Relaxed structures from a DFT study of these cases:
- the etch step (*Si)2(*SiH)SiH + H2O2(g) → (*Si)(*SiH)SiH(OH) + *Si(OH) (H2O2 breaking the Si-Si back bond; doped with P; P in place of a subsurface Si, two bonds from the site) on Si(100)-(2×1), with one H on each dimer atom
- the etch step H2O2(g) → H2O (near the surface, with no covalent bond to it) + O (on the site's neighbour Si and a further Si), with the surface's Si-Si and P-Si parted (the first reaction of H2O2 near the Si-Si back bond of (*Si)2(*SiH)SiH; doped with P; P in place of a subsurface Si, two bonds from the site) on Si(100)-(2×1), with one H on each dimer atom

They can include metastable forms, forms that only their symmetry keeps from distorting, and reference structures, such as a clean host or a free molecule. Many lattices were held, and may come from another functional. Learned potentials proposed many of the starting structures, and made any amorphous part.

A slab (26 H, 2 O, 1 P and 55 Si atoms, net moment 1 μB), relaxed in r2SCAN+rVV10 with the first 32 atoms held:
84
Lattice="10.8715 0 0 0 10.8715 0 0 0 25" pbc="T T F"
H 0.806 0.806 6.005
H 6.239 0.804 6
H 1.912 1.912 6.005
H 7.35 1.914 6
H 3.524 3.524 6.005
H 8.957 3.522 6
H 4.63 4.63 6.005
H 10.068 4.632 6
H 0.804 6.239 6
H 6.242 6.242 6.005
H 7.348 7.348 6.005
H 1.914 7.35 6
H 3.522 8.957 6
H 8.959 8.959 6.005
H 4.632 10.068 6
H 10.066 10.066 6.005
Si 0 0 6.928
Si 5.436 0 6.928
Si 2.718 2.718 6.928
Si 8.154 2.718 6.928
Si 0 5.436 6.928
Si 5.436 5.436 6.928
Si 2.718 8.154 6.928
Si 8.154 8.154 6.928
Si 4.077 1.359 8.287
Si 9.513 1.359 8.287
Si 1.359 4.077 8.287
Si 6.795 4.077 8.287
Si 4.077 6.795 8.287
Si 9.513 6.795 8.287
Si 1.359 9.513 8.287
Si 6.795 9.513 8.287
Si 8.134 0.018 9.633
Si 5.47 2.694 9.64
Si 10.853 2.739 9.634
Si 8.179 5.401 9.64
Si 2.693 5.471 9.64
Si 0.019 8.131 9.634
Si 5.401 8.178 9.64
Si 2.738 10.853 9.633
Si 1.364 1.365 10.899
Si 4.066 4.067 10.896
Si 6.803 6.803 10.896
Si 9.51 9.507 10.899
Si 6.798 1.349 11.058
Si 9.528 4.081 11.061
Si 1.347 6.793 11.062
Si 4.074 9.523 11.059
P 5.434 5.436 12.137
Si 0.001 0 12.2
Si 2.711 2.722 12.224
Si 8.158 8.15 12.221
Si 8.162 2.716 12.422
Si 2.715 8.154 12.427
Si 5.434 0.001 12.456
Si 0.006 5.433 12.472
Si 6.696 4.171 13.591
Si 4.172 6.689 13.601
Si 9.593 1.289 13.685
Si 3.998 1.428 13.69
Si 1.431 3.999 13.716
Si 9.451 6.875 13.704
Si 6.873 9.447 13.687
Si 1.29 9.591 13.688
Si 4.935 3.24 14.84
Si 7.62 5.945 14.828
Si 5.933 7.636 14.838
Si 2.212 0.502 14.905
Si 0.509 2.198 14.912
Si 3.246 4.929 14.86
Si 10.354 8.689 14.887
Si 8.655 10.383 14.897
H 5.431 2.925 16.212
H 2.96 5.415 16.238
H 7.92 5.454 16.212
H 5.458 7.938 16.22
H 2.593 0.118 16.297
H 0.121 2.543 16.311
O 0.083 5.441 16.263
H 10.722 8.375 16.306
H 8.281 10.754 16.294
H 10.096 5.074 16.525
H 0.363 7.003 17.275
O 0.501 6.067 17.505

A slab (26 H, 2 O, 1 P and 55 Si atoms, net moment 1 μB), relaxed in r2SCAN+rVV10 with the first 32 atoms held:
84
Lattice="10.8715 0 0 0 10.8715 0 0 0 25" pbc="T T F"
H 0.806 0.806 6.005
H 6.239 0.804 6
H 1.912 1.912 6.005
H 7.35 1.914 6
H 3.524 3.524 6.005
H 8.957 3.522 6
H 4.63 4.63 6.005
H 10.068 4.632 6
H 0.804 6.239 6
H 6.242 6.242 6.005
H 7.348 7.348 6.005
H 1.914 7.35 6
H 3.522 8.957 6
H 8.959 8.959 6.005
H 4.632 10.068 6
H 10.066 10.066 6.005
Si 0 0 6.928
Si 5.436 0 6.928
Si 2.718 2.718 6.928
Si 8.154 2.718 6.928
Si 0 5.436 6.928
Si 5.436 5.436 6.928
Si 2.718 8.154 6.928
Si 8.154 8.154 6.928
Si 4.077 1.359 8.287
Si 9.513 1.359 8.287
Si 1.359 4.077 8.287
Si 6.795 4.077 8.287
Si 4.077 6.795 8.287
Si 9.513 6.795 8.287
Si 1.359 9.513 8.287
Si 6.795 9.513 8.287
Si 8.134 0.016 9.634
Si 5.47 2.694 9.639
Si 10.856 2.738 9.634
Si 8.184 5.399 9.64
Si 2.688 5.472 9.64
Si 0.016 8.133 9.634
Si 5.402 8.178 9.638
Si 2.737 10.855 9.635
Si 1.363 1.365 10.905
Si 4.061 4.066 10.891
Si 6.809 6.805 10.891
Si 9.509 9.508 10.904
Si 6.799 1.35 11.055
Si 9.534 4.077 11.063
Si 1.337 6.793 11.063
Si 4.074 9.522 11.055
P 5.436 5.436 12.116
Si 0 0.001 12.208
Si 2.709 2.727 12.23
Si 8.161 8.147 12.228
Si 5.437 0.001 12.45
Si 8.167 2.714 12.421
Si 2.706 8.157 12.418
Si 0 5.435 12.484
Si 6.698 4.179 13.57
Si 4.172 6.694 13.569
Si 9.593 1.288 13.699
Si 3.999 1.422 13.685
Si 1.436 4.008 13.73
Si 9.433 6.862 13.723
Si 6.874 9.451 13.685
Si 1.284 9.585 13.693
Si 4.954 3.233 14.817
Si 3.282 4.929 14.839
Si 7.586 5.945 14.837
Si 5.915 7.642 14.817
Si 2.213 0.5 14.905
Si 0.514 2.201 14.918
Si 10.359 8.67 14.905
Si 8.66 10.372 14.907
H 5.451 2.932 16.193
H 3.089 5.427 16.231
H 7.774 5.452 16.23
H 5.42 7.944 16.193
H 2.597 0.118 16.298
H 0.139 2.54 16.325
H 10.744 8.32 16.311
H 8.279 10.746 16.303
O 10.137 5.369 16.599
O 0.715 5.513 16.644
H 0.779 6.448 16.897
H 10.024 4.612 17.193

A slab (26 H, 2 O, 1 P and 55 Si atoms, net moment 1 μB), relaxed in r2SCAN+rVV10 with the first 32 atoms held:
84
Lattice="10.8715 0 0 0 10.8715 0 0 0 25" pbc="T T F"
H 0.806 0.806 6.005
H 6.239 0.804 6
H 1.912 1.912 6.005
H 7.35 1.914 6
H 3.524 3.524 6.005
H 8.957 3.522 6
H 4.63 4.63 6.005
H 10.068 4.632 6
H 0.804 6.239 6
H 6.242 6.242 6.005
H 7.348 7.348 6.005
H 1.914 7.35 6
H 3.522 8.957 6
H 8.959 8.959 6.005
H 4.632 10.068 6
H 10.066 10.066 6.005
Si 0 0 6.928
Si 5.436 0 6.928
Si 2.718 2.718 6.928
Si 8.154 2.718 6.928
Si 0 5.436 6.928
Si 5.436 5.436 6.928
Si 2.718 8.154 6.928
Si 8.154 8.154 6.928
Si 4.077 1.359 8.287
Si 9.513 1.359 8.287
Si 1.359 4.077 8.287
Si 6.795 4.077 8.287
Si 4.077 6.795 8.287
Si 9.513 6.795 8.287
Si 1.359 9.513 8.287
Si 6.795 9.513 8.287
Si 8.134 0.017 9.634
Si 5.471 2.693 9.64
Si 10.853 2.741 9.634
Si 8.178 5.401 9.64
Si 2.692 5.471 9.641
Si 0.018 8.133 9.634
Si 5.402 8.178 9.64
Si 2.738 10.853 9.633
Si 1.361 1.363 10.898
Si 4.068 4.068 10.896
Si 6.806 6.805 10.897
Si 9.508 9.507 10.901
Si 6.798 1.349 11.059
Si 9.525 4.08 11.06
Si 1.344 6.793 11.06
Si 4.074 9.522 11.057
P 5.436 5.436 12.136
Si 10.869 0.002 12.201
Si 2.717 2.715 12.22
Si 8.162 8.147 12.227
Si 8.16 2.718 12.424
Si 2.71 8.156 12.423
Si 10.869 5.438 12.47
Si 5.436 10.869 12.455
Si 6.702 4.181 13.595
Si 4.177 6.7 13.594
Si 9.588 1.29 13.69
Si 3.998 1.42 13.69
Si 1.42 3.988 13.697
Si 9.444 6.867 13.718
Si 6.872 9.443 13.689
Si 1.287 9.59 13.686
Si 4.943 3.232 14.833
Si 3.254 4.919 14.822
Si 5.94 7.629 14.842
Si 2.209 0.5 14.905
Si 0.507 2.195 14.913
Si 7.625 5.936 14.859
Si 10.355 8.686 14.889
Si 8.654 10.38 14.899
H 5.419 2.932 16.215
H 2.954 5.394 16.213
H 7.914 5.446 16.235
H 5.447 7.945 16.215
H 2.589 0.116 16.298
H 0.137 2.553 16.312
O 10.859 5.449 16.267
H 10.743 8.376 16.304
H 8.281 10.75 16.296
H 0.915 5.285 16.503
H 10.318 6.938 17.287
O 10.349 5.992 17.515

A slab (26 H, 2 O, 1 P and 55 Si atoms, net moment 1 μB), relaxed in r2SCAN+rVV10 with the first 32 atoms held:
84
Lattice="10.8715 0 0 0 10.8715 0 0 0 25" pbc="T T F"
H 0.806 0.806 6.005
H 6.239 0.804 6
H 1.912 1.912 6.005
H 7.35 1.914 6
H 3.524 3.524 6.005
H 8.957 3.522 6
H 4.63 4.63 6.005
H 10.068 4.632 6
H 0.804 6.239 6
H 6.242 6.242 6.005
H 7.348 7.348 6.005
H 1.914 7.35 6
H 3.522 8.957 6
H 8.959 8.959 6.005
H 4.632 10.068 6
H 10.066 10.066 6.005
Si 0 0 6.928
Si 5.436 0 6.928
Si 2.718 2.718 6.928
Si 8.154 2.718 6.928
Si 0 5.436 6.928
Si 5.436 5.436 6.928
Si 2.718 8.154 6.928
Si 8.154 8.154 6.928
Si 4.077 1.359 8.287
Si 9.513 1.359 8.287
Si 1.359 4.077 8.287
Si 6.795 4.077 8.287
Si 4.077 6.795 8.287
Si 9.513 6.795 8.287
Si 1.359 9.513 8.287
Si 6.795 9.513 8.287
Si 8.132 0.018 9.631
Si 5.469 2.695 9.642
Si 10.853 2.74 9.633
Si 8.176 5.402 9.642
Si 2.697 5.47 9.641
Si 0.02 8.133 9.635
Si 5.401 8.176 9.642
Si 2.738 10.852 9.635
Si 1.361 1.363 10.9
Si 4.073 4.073 10.905
Si 6.799 6.8 10.906
Si 9.509 9.51 10.898
Si 6.794 1.346 11.059
Si 9.525 4.078 11.061
Si 1.356 6.8 11.061
Si 4.071 9.518 11.062
Si 10.866 0.005 12.203
Si 2.718 2.717 12.22
P 5.425 5.447 12.161
Si 8.158 8.153 12.22
Si 8.154 2.715 12.422
Si 2.716 8.157 12.445
Si 0.008 5.439 12.457
Si 5.434 10.865 12.458
Si 6.696 4.172 13.599
Si 4.165 6.702 13.65
Si 9.58 1.288 13.691
Si 4.002 1.425 13.692
Si 1.433 4.001 13.695
Si 9.458 6.88 13.693
Si 6.879 9.447 13.693
Si 1.27 9.587 13.693
Si 4.934 3.236 14.846
Si 7.652 5.929 14.834
Si 5.972 7.62 14.843
Si 2.189 0.524 14.885
Si 0.491 2.221 14.903
Si 3.24 4.919 14.871
Si 10.359 8.671 14.92
Si 8.662 10.371 14.906
O 2.817 8.145 16.15
H 5.426 2.915 16.218
H 7.953 5.45 16.215
H 2.559 0.146 16.292
H 0.124 2.592 16.3
H 2.927 5.355 16.259
H 5.594 7.935 16.257
H 10.718 8.299 16.318
H 2.684 9.1 16.286
H 8.274 10.757 16.295
H 4.171 7.61 17.346
O 3.216 7.734 17.485

A slab (26 H, 2 O, 1 P and 55 Si atoms, net moment 1 μB), relaxed in r2SCAN+rVV10 with the first 32 atoms held:
84
Lattice="10.8715 0 0 0 10.8715 0 0 0 25" pbc="T T F"
H 0.806 0.806 6.005
H 6.239 0.804 6
H 1.912 1.912 6.005
H 7.35 1.914 6
H 3.524 3.524 6.005
H 8.957 3.522 6
H 4.63 4.63 6.005
H 10.068 4.632 6
H 0.804 6.239 6
H 6.242 6.242 6.005
H 7.348 7.348 6.005
H 1.914 7.35 6
H 3.522 8.957 6
H 8.959 8.959 6.005
H 4.632 10.068 6
H 10.066 10.066 6.005
Si 0 0 6.928
Si 5.436 0 6.928
Si 2.718 2.718 6.928
Si 8.154 2.718 6.928
Si 0 5.436 6.928
Si 5.436 5.436 6.928
Si 2.718 8.154 6.928
Si 8.154 8.154 6.928
Si 4.077 1.359 8.287
Si 9.513 1.359 8.287
Si 1.359 4.077 8.287
Si 6.795 4.077 8.287
Si 4.077 6.795 8.287
Si 9.513 6.795 8.287
Si 1.359 9.513 8.287
Si 6.795 9.513 8.287
Si 8.137 0.02 9.645
Si 5.467 2.697 9.641
Si 10.852 2.735 9.646
Si 8.175 5.405 9.641
Si 2.701 5.463 9.645
Si 0.023 8.127 9.635
Si 5.409 8.171 9.645
Si 2.744 10.849 9.635
Si 1.385 1.361 10.928
Si 4.126 4.117 10.923
Si 6.755 6.746 10.922
Si 9.511 9.487 10.927
Si 6.795 1.355 11.077
Si 9.516 4.077 11.077
Si 1.343 6.789 11.072
Si 4.083 9.529 11.071
Si 10.817 0.054 12.218
Si 2.739 2.754 12.229
P 5.347 5.526 12.237
Si 8.117 8.133 12.228
Si 2.686 8.187 12.408
Si 5.427 0.018 12.486
Si 8.127 2.744 12.459
Si 10.854 5.445 12.486
Si 6.64 4.233 13.588
Si 9.559 1.31 13.73
Si 3.988 1.456 13.728
Si 1.431 4.016 13.71
Si 9.414 6.884 13.727
Si 6.852 9.438 13.709
Si 3.692 7.179 14.333
Si 1.68 9.192 14.348
Si 0.501 2.217 14.918
Si 4.912 3.297 14.877
Si 7.573 5.963 14.876
Si 8.647 10.372 14.918
Si 2.223 0.541 15.001
Si 3.176 4.954 14.986
Si 5.916 7.699 14.996
Si 10.328 8.654 14.996
O 2.678 8.179 15.292
H 5.413 2.971 16.243
H 7.91 5.463 16.241
H 0.125 2.619 16.305
H 8.243 10.74 16.306
H 2.662 0.417 16.426
H 2.747 5.057 16.415
H 5.818 8.129 16.423
H 10.447 8.215 16.422
H 3.088 8.451 17.118
O 3.443 8.6 18.009
H 2.764 8.266 18.601

A slab (26 H, 2 O, 1 P and 55 Si atoms, net moment 1 μB), relaxed in r2SCAN+rVV10 with the first 32 atoms held:
84
Lattice="10.8715 0 0 0 10.8715 0 0 0 25" pbc="T T F"
H 0.806 0.806 6.005
H 6.239 0.804 6
H 1.912 1.912 6.005
H 7.35 1.914 6
H 3.524 3.524 6.005
H 8.957 3.522 6
H 4.63 4.63 6.005
H 10.068 4.632 6
H 0.804 6.239 6
H 6.242 6.242 6.005
H 7.348 7.348 6.005
H 1.914 7.35 6
H 3.522 8.957 6
H 8.959 8.959 6.005
H 4.632 10.068 6
H 10.066 10.066 6.005
Si 0 0 6.928
Si 5.436 0 6.928
Si 2.718 2.718 6.928
Si 8.154 2.718 6.928
Si 0 5.436 6.928
Si 5.436 5.436 6.928
Si 2.718 8.154 6.928
Si 8.154 8.154 6.928
Si 4.077 1.359 8.287
Si 9.513 1.359 8.287
Si 1.359 4.077 8.287
Si 6.795 4.077 8.287
Si 4.077 6.795 8.287
Si 9.513 6.795 8.287
Si 1.359 9.513 8.287
Si 6.795 9.513 8.287
Si 8.133 0.018 9.631
Si 5.47 2.695 9.641
Si 10.853 2.739 9.633
Si 8.176 5.401 9.642
Si 2.695 5.47 9.64
Si 0.022 8.131 9.634
Si 5.401 8.177 9.641
Si 2.739 10.851 9.634
Si 1.362 1.362 10.896
Si 4.071 4.074 10.9
Si 6.797 6.799 10.9
Si 9.51 9.509 10.894
Si 6.797 1.347 11.056
Si 9.525 4.077 11.058
Si 1.356 6.798 11.06
Si 4.073 9.517 11.06
Si 10.865 0.005 12.199
Si 2.718 2.716 12.214
P 5.424 5.447 12.156
Si 8.16 8.149 12.212
Si 8.156 2.715 12.421
Si 2.717 8.155 12.441
Si 0.008 5.436 12.456
Si 5.437 10.865 12.451
Si 6.696 4.172 13.594
Si 4.165 6.7 13.646
Si 9.581 1.286 13.689
Si 4.004 1.423 13.683
Si 1.433 3.997 13.691
Si 9.458 6.876 13.688
Si 6.882 9.446 13.682
Si 1.269 9.587 13.683
Si 4.935 3.233 14.839
Si 7.651 5.928 14.83
Si 5.974 7.621 14.832
Si 2.195 0.519 14.877
Si 0.495 2.215 14.9
Si 3.241 4.914 14.866
Si 10.358 8.671 14.911
Si 8.66 10.37 14.902
O 2.789 8.107 16.144
H 5.423 2.914 16.213
H 7.951 5.454 16.213
H 5.596 7.943 16.244
H 2.574 0.136 16.28
H 0.13 2.586 16.299
H 2.93 5.347 16.255
H 10.721 8.302 16.309
H 2.619 9.055 16.279
H 8.267 10.748 16.292
H 4.184 7.627 17.315
O 3.229 7.72 17.473

A slab (26 H, 2 O, 1 P and 55 Si atoms, net moment 1 μB), relaxed in r2SCAN+rVV10 with the first 32 atoms held:
84
Lattice="10.8715 0 0 0 10.8715 0 0 0 25" pbc="T T F"
H 0.806 0.806 6.005
H 6.239 0.804 6
H 1.912 1.912 6.005
H 7.35 1.914 6
H 3.524 3.524 6.005
H 8.957 3.522 6
H 4.63 4.63 6.005
H 10.068 4.632 6
H 0.804 6.239 6
H 6.242 6.242 6.005
H 7.348 7.348 6.005
H 1.914 7.35 6
H 3.522 8.957 6
H 8.959 8.959 6.005
H 4.632 10.068 6
H 10.066 10.066 6.005
Si 0 0 6.928
Si 5.436 0 6.928
Si 2.718 2.718 6.928
Si 8.154 2.718 6.928
Si 0 5.436 6.928
Si 5.436 5.436 6.928
Si 2.718 8.154 6.928
Si 8.154 8.154 6.928
Si 4.077 1.359 8.287
Si 9.513 1.359 8.287
Si 1.359 4.077 8.287
Si 6.795 4.077 8.287
Si 4.077 6.795 8.287
Si 9.513 6.795 8.287
Si 1.359 9.513 8.287
Si 6.795 9.513 8.287
Si 8.134 0.018 9.633
Si 5.471 2.694 9.641
Si 10.854 2.737 9.633
Si 8.177 5.401 9.64
Si 2.694 5.472 9.64
Si 0.019 8.134 9.634
Si 5.399 8.178 9.64
Si 2.738 10.852 9.634
Si 1.359 1.357 10.9
Si 4.069 4.071 10.896
Si 6.801 6.803 10.896
Si 9.513 9.512 10.9
Si 6.797 1.346 11.058
Si 9.525 4.075 11.056
Si 1.354 6.802 11.06
Si 4.071 9.519 11.061
P 5.435 5.437 12.145
Si 2.718 2.714 12.213
Si 8.154 8.157 12.214
Si 0.006 10.864 12.213
Si 8.162 2.711 12.422
Si 2.712 8.161 12.442
Si 0.005 5.438 12.452
Si 5.434 10.866 12.456
Si 6.705 4.171 13.592
Si 4.182 6.704 13.614
Si 9.59 1.286 13.691
Si 3.992 1.418 13.687
Si 1.421 3.992 13.684
Si 9.446 6.872 13.682
Si 6.871 9.442 13.691
Si 1.289 9.591 13.717
Si 4.945 3.224 14.83
Si 3.254 4.905 14.818
Si 7.64 5.933 14.834
Si 2.209 0.513 14.922
Si 0.506 2.208 14.906
Si 5.958 7.626 14.855
Si 10.347 8.675 14.89
Si 8.653 10.375 14.902
H 5.416 2.927 16.214
H 2.954 5.34 16.223
H 7.955 5.445 16.209
H 5.512 7.924 16.244
H 2.596 0.16 16.316
H 0.125 2.601 16.295
O 2.686 8.111 16.263
H 10.656 8.28 16.303
H 8.279 10.743 16.3
H 2.843 7.177 16.482
H 1.232 8.693 17.306
O 2.174 8.601 17.53

A slab (26 H, 2 O, 1 P and 55 Si atoms, net moment 1 μB), relaxed in r2SCAN+rVV10 with the first 32 atoms held:
84
Lattice="10.8715 0 0 0 10.8715 0 0 0 25" pbc="T T F"
H 0.806 0.806 6.005
H 6.239 0.804 6
H 1.912 1.912 6.005
H 7.35 1.914 6
H 3.524 3.524 6.005
H 8.957 3.522 6
H 4.63 4.63 6.005
H 10.068 4.632 6
H 0.804 6.239 6
H 6.242 6.242 6.005
H 7.348 7.348 6.005
H 1.914 7.35 6
H 3.522 8.957 6
H 8.959 8.959 6.005
H 4.632 10.068 6
H 10.066 10.066 6.005
Si 0 0 6.928
Si 5.436 0 6.928
Si 2.718 2.718 6.928
Si 8.154 2.718 6.928
Si 0 5.436 6.928
Si 5.436 5.436 6.928
Si 2.718 8.154 6.928
Si 8.154 8.154 6.928
Si 4.077 1.359 8.287
Si 9.513 1.359 8.287
Si 1.359 4.077 8.287
Si 6.795 4.077 8.287
Si 4.077 6.795 8.287
Si 9.513 6.795 8.287
Si 1.359 9.513 8.287
Si 6.795 9.513 8.287
Si 8.132 0.018 9.633
Si 5.469 2.693 9.64
Si 10.855 2.738 9.634
Si 8.18 5.401 9.64
Si 2.693 5.47 9.64
Si 0.019 8.131 9.633
Si 5.401 8.18 9.64
Si 2.739 10.855 9.635
Si 1.364 1.364 10.903
Si 4.067 4.068 10.898
Si 6.803 6.803 10.894
Si 9.509 9.508 10.896
Si 6.794 1.348 11.058
Si 9.526 4.076 11.06
Si 1.348 6.795 11.059
Si 4.076 9.526 11.06
P 5.437 5.436 12.134
Si 2.717 2.72 12.228
Si 8.154 8.155 12.217
Si 0 10.868 12.199
Si 8.156 2.715 12.422
Si 2.715 8.157 12.424
Si 5.434 0.003 12.464
Si 0.002 5.435 12.464
Si 6.695 4.173 13.593
Si 4.174 6.693 13.594
Si 9.582 1.28 13.681
Si 4.001 1.433 13.705
Si 1.434 4.006 13.709
Si 9.445 6.876 13.692
Si 6.875 9.445 13.693
Si 1.283 9.583 13.688
Si 7.628 5.939 14.836
Si 5.938 7.628 14.837
Si 2.203 0.5 14.902
Si 0.502 2.196 14.889
Si 4.938 3.25 14.854
Si 3.252 4.94 14.861
Si 10.366 8.666 14.906
Si 8.666 10.367 14.905
H 5.451 2.935 16.218
H 2.947 5.454 16.225
H 7.934 5.454 16.214
H 5.453 7.934 16.215
H 2.575 0.103 16.296
H 0.063 2.556 16.279
H 10.746 8.287 16.299
H 8.286 10.75 16.298
O 2.756 2.858 17.325
H 0.988 3.459 17.565
H 2.797 2.002 17.776
O 1.772 3.552 18.134

A slab (26 H, 2 O, 1 P and 55 Si atoms, net moment 1 μB), relaxed in r2SCAN+rVV10 with the first 32 atoms held:
84
Lattice="10.8715 0 0 0 10.8715 0 0 0 25" pbc="T T F"
H 0.806 0.806 6.005
H 6.239 0.804 6
H 1.912 1.912 6.005
H 7.35 1.914 6
H 3.524 3.524 6.005
H 8.957 3.522 6
H 4.63 4.63 6.005
H 10.068 4.632 6
H 0.804 6.239 6
H 6.242 6.242 6.005
H 7.348 7.348 6.005
H 1.914 7.35 6
H 3.522 8.957 6
H 8.959 8.959 6.005
H 4.632 10.068 6
H 10.066 10.066 6.005
Si 0 0 6.928
Si 5.436 0 6.928
Si 2.718 2.718 6.928
Si 8.154 2.718 6.928
Si 0 5.436 6.928
Si 5.436 5.436 6.928
Si 2.718 8.154 6.928
Si 8.154 8.154 6.928
Si 4.077 1.359 8.287
Si 9.513 1.359 8.287
Si 1.359 4.077 8.287
Si 6.795 4.077 8.287
Si 4.077 6.795 8.287
Si 9.513 6.795 8.287
Si 1.359 9.513 8.287
Si 6.795 9.513 8.287
Si 8.134 0.017 9.632
Si 5.471 2.694 9.641
Si 10.853 2.739 9.632
Si 8.178 5.401 9.641
Si 2.694 5.472 9.64
Si 0.02 8.133 9.635
Si 5.401 8.176 9.64
Si 2.738 10.851 9.634
Si 1.359 1.36 10.896
Si 4.071 4.074 10.897
Si 6.802 6.802 10.899
Si 9.511 9.51 10.899
Si 6.796 1.345 11.057
Si 9.527 4.077 11.058
Si 1.353 6.799 11.062
Si 4.071 9.515 11.059
P 5.43 5.443 12.149
Si 0 0 12.205
Si 2.715 2.718 12.209
Si 8.158 8.152 12.218
Si 8.161 2.712 12.421
Si 2.71 8.16 12.444
Si 0.003 5.441 12.458
Si 5.435 10.861 12.451
Si 6.703 4.172 13.591
Si 4.172 6.701 13.632
Si 9.583 1.282 13.69
Si 3.995 1.418 13.674
Si 1.424 3.994 13.688
Si 9.455 6.882 13.696
Si 6.876 9.444 13.691
Si 1.269 9.588 13.704
Si 4.946 3.218 14.825
Si 3.258 4.899 14.83
Si 7.648 5.929 14.836
Si 5.965 7.62 14.846
Si 2.197 0.52 14.892
Si 0.496 2.214 14.903
Si 10.359 8.671 14.926
Si 8.659 10.368 14.907
O 2.689 8.14 16.067
H 5.416 2.907 16.207
H 2.958 5.296 16.242
H 7.951 5.446 16.216
H 5.522 7.928 16.239
H 3.308 8.882 16.156
H 2.597 0.162 16.289
H 0.127 2.595 16.299
H 10.715 8.295 16.322
H 8.265 10.754 16.294
H 2.998 6.758 17.301
O 2.672 7.663 17.441

A slab (26 H, 2 O, 1 P and 55 Si atoms, net moment 1 μB), relaxed in r2SCAN+rVV10 with the first 32 atoms held:
84
Lattice="10.8715 0 0 0 10.8715 0 0 0 25" pbc="T T F"
H 0.806 0.806 6.005
H 6.239 0.804 6
H 1.912 1.912 6.005
H 7.35 1.914 6
H 3.524 3.524 6.005
H 8.957 3.522 6
H 4.63 4.63 6.005
H 10.068 4.632 6
H 0.804 6.239 6
H 6.242 6.242 6.005
H 7.348 7.348 6.005
H 1.914 7.35 6
H 3.522 8.957 6
H 8.959 8.959 6.005
H 4.632 10.068 6
H 10.066 10.066 6.005
Si 0 0 6.928
Si 5.436 0 6.928
Si 2.718 2.718 6.928
Si 8.154 2.718 6.928
Si 0 5.436 6.928
Si 5.436 5.436 6.928
Si 2.718 8.154 6.928
Si 8.154 8.154 6.928
Si 4.077 1.359 8.287
Si 9.513 1.359 8.287
Si 1.359 4.077 8.287
Si 6.795 4.077 8.287
Si 4.077 6.795 8.287
Si 9.513 6.795 8.287
Si 1.359 9.513 8.287
Si 6.795 9.513 8.287
Si 8.132 0.021 9.63
Si 5.465 2.702 9.636
Si 10.86 2.733 9.631
Si 8.161 5.409 9.625
Si 2.697 5.469 9.638
Si 0.033 8.124 9.626
Si 5.399 8.175 9.643
Si 2.738 10.854 9.653
Si 1.379 1.393 10.932
Si 4.086 4.093 10.905
Si 6.8 6.802 10.903
Si 9.527 9.51 10.871
Si 6.782 1.35 11.046
Si 9.49 4.058 11.014
Si 1.357 6.787 11.061
Si 4.065 9.496 11.076
P 5.442 5.441 12.18
Si 8.169 8.167 12.186
Si 0.015 10.857 12.188
Si 2.761 2.764 12.257
Si 5.421 0.006 12.443
Si 8.146 2.711 12.409
Si 10.814 5.428 12.391
Si 2.727 8.108 12.471
Si 9.546 1.238 13.648
Si 1.259 3.919 13.623
Si 6.71 4.159 13.622
Si 6.904 9.483 13.64
Si 4 1.423 13.711
Si 4.238 6.702 13.691
Si 9.442 6.873 13.659
Si 1.287 9.565 13.686
O 2.035 4.844 14.846
Si 7.648 5.961 14.836
Si 6.019 7.707 14.817
Si 2.194 0.487 14.898
Si 0.438 2.124 14.865
Si 5.028 3.128 14.926
Si 10.363 8.65 14.889
Si 8.663 10.349 14.893
Si 3.948 5.156 15.502
H 1.521 4.964 15.66
H 5.737 2.631 16.146
H 0.087 2.608 16.237
H 7.996 5.506 16.214
H 5.274 5.556 16.161
H 5.551 8.055 16.191
H 2.555 0.131 16.302
H 10.733 8.259 16.283
H 8.274 10.739 16.281
O 3.02 5.449 16.875
H 3.56 5.746 17.613

A slab (26 H, 2 O, 1 P and 55 Si atoms, net moment 1 μB), relaxed in r2SCAN+rVV10 with the first 32 atoms held:
84
Lattice="10.8715 0 0 0 10.8715 0 0 0 25" pbc="T T F"
H 0.806 0.806 6.005
H 6.239 0.804 6
H 1.912 1.912 6.005
H 7.35 1.914 6
H 3.524 3.524 6.005
H 8.957 3.522 6
H 4.63 4.63 6.005
H 10.068 4.632 6
H 0.804 6.239 6
H 6.242 6.242 6.005
H 7.348 7.348 6.005
H 1.914 7.35 6
H 3.522 8.957 6
H 8.959 8.959 6.005
H 4.632 10.068 6
H 10.066 10.066 6.005
Si 0 0 6.928
Si 5.436 0 6.928
Si 2.718 2.718 6.928
Si 8.154 2.718 6.928
Si 0 5.436 6.928
Si 5.436 5.436 6.928
Si 2.718 8.154 6.928
Si 8.154 8.154 6.928
Si 4.077 1.359 8.287
Si 9.513 1.359 8.287
Si 1.359 4.077 8.287
Si 6.795 4.077 8.287
Si 4.077 6.795 8.287
Si 9.513 6.795 8.287
Si 1.359 9.513 8.287
Si 6.795 9.513 8.287
Si 2.72 0.019 9.611
Si 8.132 0.018 9.629
Si 5.457 2.702 9.642
Si 10.851 2.744 9.643
Si 2.695 5.461 9.638
Si 0.028 8.111 9.629
Si 5.409 8.169 9.629
Si 8.189 5.394 9.662
Si 1.362 1.38 10.921
Si 4.04 4.054 10.919
Si 6.781 6.783 10.919
Si 9.512 9.489 10.872
Si 6.797 1.362 11.048
Si 4.093 9.576 10.974
Si 9.554 4.082 11.103
Si 1.357 6.774 11.071
P 5.378 5.429 12.178
Si 8.177 8.126 12.201
Si 10.853 10.859 12.172
Si 2.721 2.708 12.285
Si 2.721 8.251 12.303
Si 8.134 2.729 12.432
Si 5.447 10.857 12.422
Si 0.071 5.403 12.548
Si 4.238 6.946 13.503
Si 9.527 1.233 13.643
Si 6.65 4.174 13.629
Si 6.916 9.461 13.647
Si 1.273 9.569 13.637
Si 4.015 1.359 13.697
Si 9.459 6.849 13.697
Si 1.43 3.887 13.851
O 3.214 6.156 14.549
Si 7.627 5.938 14.845
Si 6.01 7.686 14.823
Si 2.186 0.442 14.886
Si 0.413 2.07 14.883
Si 5.041 3.062 14.939
Si 10.376 8.65 14.885
Si 8.67 10.345 14.896
H 3.194 6.49 15.462
Si 2.993 4.019 15.652
H 5.766 2.521 16.131
H 7.917 5.481 16.237
H 5.45 7.994 16.175
H 2.552 0.034 16.276
H 0.031 2.417 16.286
H 10.779 8.289 16.278
H 8.279 10.731 16.284
H 2.581 2.863 16.531
O 2.979 5.26 16.789
H 2.758 4.965 17.676
